Computed values

Q: What does detailed balance with unit sticking on rev-vdW-DF2 give for PH3 adsorbed on θ-CuAl2(101) (Al/Cu-terminated) (remark: this method missed its lab check on binding energies)?
A: The log10 of the desorption rate constant in s⁻¹ at 200 °C is 9.9, the log10 of the desorption rate constant in s⁻¹ at 300 °C is 10.9 and the log10 of the desorption rate constant in s⁻¹ at 400 °C is 11.5.

Q: What does PBEsol + transition-state theory with r²SCAN vibrations give for the Si vacancy on the Si-terminated (101) surface of C11b WSi2 (bulk-truncated surface, most stable termination) (remark: the same calculation in r2SCAN missed its lab check on pure metals' adatoms; this ideal face wouldn't be stable in equilibrium; may not be converged with the cell's size)?
A: The log10 of the surface mass-transport diffusivity δD (cm³/s) at 100 °C along [010], stoichiometric crystal is -52.2, the log10 of the surface mass-transport diffusivity δD (cm³/s) at 300 °C along [010], stoichiometric crystal is -37.0 and the log10 of the surface mass-transport diffusivity δD (cm³/s) at 400 °C along [010], stoichiometric crystal is -32.8.

Q: What does r2SCAN meta-GGA give for H interstitial in amorphous In-Sn-O (In:Sn = 9:1) (Fermi energy at EC, chemical potential set by ½H2) (remark: a learned potential made the glass; not checked against measurements; some of its traps are shallow in r2SCAN, and may ionise in a larger cell)?
A: The standard deviation of the defect formation energy across sites (q = -1) is 0.51 eV.

Q: What does r²SCAN+rVV10 give for antipolar orthorhombic (Pbca) HfO2 with Sc on 12.5% of the cation sites and compensating vacancies on 3.12% of the O sites (clamped to the polar phase's (001) plane at -2% biaxial strain, in its own lowest orientation, one quasi-random Hf28Sc4O62 cell) (remark: not checked against measurements)?
A: The minimum pseudocubic lattice parameter is 4.929 Å, the pseudocubic lattice parameter bpc, with apc ≤ bpc ≤ cpc is 5.100 Å and the maximum pseudocubic lattice parameter is 5.224 Å.

Task: estimate the DD-PBE0 on HSE06 geometries result for the (Sn_Si + Au_Si) complex in diamond cubic Si (Fd-3m, No. 227) (net charge +1, S = 1 spin state, roughly trigonal (C_3v)) (remark: the ground state is unsure).
Answer: combined contribution of all gold atoms to the net spin magnetisation 0.29 electrons, combined contribution of all silicon atoms to the net spin magnetisation 1.69 electrons and combined contribution of all tin atoms to the net spin magnetisation 0.02 electrons

Task: estimate the r2SCAN meta-GGA result for an O atom (bonded to 2 In and 1 Ga at 1.81 to 2.16 Å) in non-crystalline In–Ga–Zn oxide with [In]:[Ga]:[Zn] = 3:2:1 (quenched structure 3, no defects) (remark: such values missed their lab check; a learned potential made the glass).
Answer: nuclear quadrupole coupling constant C_Q of ¹⁷O 5.34 MHz and ηQ 0.29

Task: estimate the CCSD(T) with measured sublimation enthalpies and rev-vdW-DF2's formation energy of the solid result for the reaction Ti(CH3)2Cp2(g) + 12 H2(g) + 2 SiH4(g) → TiSi2(s) + 12 CH4(g).
Answer: 298 K reaction enthalpy -12.12 eV

Task: estimate the DD-PBE0 on r²SCAN geometries result for an extra Ir atom in amorphous sp²-bonded BN (EF at midgap) (remark: not checked against measurements; the glass is a bond-switching model; no lower charge was tried; the guest binds to a flaw of the glass in some cells).
Answer: energetically favoured charge state 0.00 e

Task: estimate the LAK + Landauer transport result for Mg on the Al site at the Σ3 (111)[1-10] symmetric tilt grain boundary of CsCl-type NiAl (solute coverage 3.52 atoms/nm²) (remark: the same calculation in r2SCAN missed its lab check on pure metals' clean boundaries; may not be converged).
Answer: excess specific resistance relative to the clean boundary 0.293 fΩ m², resistance-area product 1.01 fΩ m², R̄ 52.2 % and G/A (Landauer) 0.5159 ×10¹⁵ S/m²

Task: estimate the TASK on r²SCAN geometries result for hexagonal SiC (4H, P6₃mc) containing 7.6×10²⁰ Mg atoms/cm³ in place of 1.56% of the Si atoms (r2SCAN cell dimensions of the dopant-free crystal, periodic neutral dopants, k site 4-fold coordinated by C, local point group 3m, spin-orbit effects excluded) (remark: not checked against measurements; another form is close in energy, and other methods may prefer it).
Answer: normalized valence-band group velocity (to the undoped band), corrected for dopant-superlattice folding, at the one-hole-per-dopant level 0.89, spectral weight remaining in the unfolded VB where the Fermi level would lie for one hole per dopant 71 %, fraction of valence-band states on Mg at the Fermi energy set by one hole per dopant 0.8 % and valence-band character on the replaced host atom in the undoped crystal at the one-hole-per-dopant Fermi level 0.4 %

Task: estimate the r2SCAN meta-GGA result for the (Si_Ge + F_O) complex in rutile GeO2 (net charge +1 e) (remark: such values missed their lab check).
Answer: initial-state O 1s core-level shift ΔEB with respect to the perfect crystal for the atom at 3.5 Å from the defect centre 0.69 eV and mean initial-state O 1s binding energy shift of 2 atoms at 4.6 Å from the defect centre, relative to the pristine crystal 0.45 eV

Task: estimate the PBEsol on HSE06 geometries result for the (F_O + Cl_O) complex in monoclinic ZrO2 (charge -1, spin 1/2, on the O site with 3 Zr at a mean 2.09 Å and the O site with 3 Zr at a mean 2.09 Å, about C1 symmetry, nucleus: F with 3 Zr at 2.16 to 2.35 Å, part of the defect, 4.63 Å from the atom with the most spin) (remark: this charge is never the stable one).
Answer: Voronoi atomic spin population ρ 0.002 electrons